Computed values

- BaAu11 (I41/amd): DFT-r2SCAN mean Bader charge (Ba) 1.45 e, mean Bader charge (Au) -0.13 e
- Sc5Ni2Ag (I4/mcm): DFT-r2SCAN mean Bader charge (Sc) 1.33 e, mean Bader charge (Ni) -2.19 e, mean Bader charge (Ag) -2.20 e
- ZrPd12Au6 (R-3): DFT-r2SCAN mean Bader charge (Zr) 1.86 e, mean Bader charge (Pd) -0.10 e, mean Bader charge (Au) -0.12 e
- Y2ScPtGa3Ge2 (Amm2): DFT-r2SCAN mean Bader charge (Y) 1.62 e, mean Bader charge (Sc) 1.53 e, mean Bader charge (Pt) -1.70 e, mean Bader charge (Ga) -0.02 e, mean Bader charge (Ge) -1.50 e